Simulation summary

Within PBEsol, the band of the rock of CH3 bonded to Si (mixed with the antisymmetric Si-C stretch of CH3 bonded to Si; motion of the slab's own bonds; the 3rd highest in wavenumber of 3 such; 10 modes per cell) on amorphous SiO2 with 2.1 OSiMe3 and 2.1 OH per nm² (1.5 nm² cell) (remark: not checked against measurements; one small patch, and a learned potential made the glass; less sure, as it couples to atoms that were held; rough, from few k-points) is found to have an IR intensity per cell summed over both in-plane directions of 210 km/mol.
The band of the bend of GeH bonded to two Ge (the lower in wavenumber of 2 such; one mode per cell) at the reacting site after the step GeH3* → GeH* + H2(g) (at the two atoms of one dimer (Ge-GeH3 and Ge-H)) on Ge(001)-(2×1):H surface (termination intact outside the sites involved) (computational cell 2.6 nm² in area) was studied in r2SCAN+rVV10 (remark: not checked against measurements; this method's intensities are noisy on Si and Ge, and weak ones by twofold or more; the product may have lower forms), where its IR band intensity per simulation cell (electric field along the surface normal) equals 0.0 km/mol.
Within PBEsol, the band of the scissor of NH2 bonded to Si (2 modes per cell) at the reacting site after the step N-H* + SiMe3(NMe2) → N-SiMe3* + HNMe2 on Si(100)-(2×1) surface made up of H–Si–Si–NH₂ dimers with all NH₂ groups on one side of the row (computational cell 1.2 nm² in area) (remark: not checked against measurements; the product may have lower forms; rough, from few k-points) is found to have an IR intensity per cell summed over both in-plane directions of 19 km/mol.
The band of the rock of CH3 bonded to N (mixed with the antisymmetric deformation of CH3 bonded to N; the highest in wavenumber of 4 such; one mode per cell) at the reacting site after the step N-H* + SiMe3(NMe2) → N-SiMe2(NMe2)* + CH4 on β-Si3N4(0001) with 6.0 NH2 and 6.0 NH per nm² (1.5 nm² cell) was studied in rev-vdW-DF2 (remark: not checked against measurements; the product may have lower forms), where its IR band intensity per simulation cell (electric field along the surface normal) equals 9.5 km/mol.
The band of the skeletal bend at CH bonded to two C and Hf (mixed with the skeletal bend at Hf bonded to six C and four O; bend of CH bonded to two C and Hf; the higher in wavenumber of 2 such; one mode per cell) at the reacting site after the step O-H* + Hf(MeCp)2Me(OMe) → O-Hf(MeCp)2(OMe)* + CH4 on hydroxylated α-Al2O3(0001), with 15.3 bridging OH per nm² (1.4 nm² cell) was studied in rev-vdW-DF2 (remark: not checked against measurements; the product may have lower forms), where its IR band intensity per simulation cell (electric field along the surface normal) equals 0.4 km/mol.
Within rev-vdW-DF2, the band of the O-H stretch of hydrogen-bonded OH bonded to two Hf (2 modes per cell) at the reacting site before the step O-H* + HfCl4 → O-HfCl3* + HCl on hydroxylated monoclinic HfO2(-111), with 2.3 terminal OH and 2.3 bridging OH per nm² (1.3 nm² cell) (remark: not checked against measurements) is found to have an IR band intensity per simulation cell (electric field along the surface normal) of 73 km/mol.
The band of the symmetric N-C stretch of CH3 bonded to N (mixed with the rock of CH3 bonded to N; one mode per cell) at the reacting site before the step NMe2* + H* → HNMe2 (earlier: HNMe2 dissociates at a bond to H) on bare Ru(0001) (1.0 nm² cell) was studied in r2SCAN+rVV10 (remark: not checked against measurements), where its IR band intensity per simulation cell (electric field along the surface normal) equals 6.0 km/mol.